{"formula": "(NO2)2Zr4(NO3)(PO4)2(OH)F10", "sg": "P1", "xc": "r2SCAN", "mean atomic volume [A^3/atom]": 17.3}
{"formula": "HfNiAs2", "sg": "R-3m", "xc": "r2SCAN+rVV10", "mean atomic volume [A^3/atom]": 16.7}